First-principles data

- dehydrated amorphous SiO$_{2}$ with strained, exposed Si sites and 1.4 free OH/nm², O atom (bonded to H and O, and to Si of the surface; donating an H bond to O) of intact adsorbed H2O2, coverage = 0.69/nm2: r2SCAN ΔSCF on r2SCAN+rVV10 geometries (remark: not checked against measurements; one small patch, and a learned potential made the glass; the surface is metastable, as it has a lower form) initial-state part of the O 1s shift (relative to O bonded to H and O in gaseous H2O2) 2.54 eV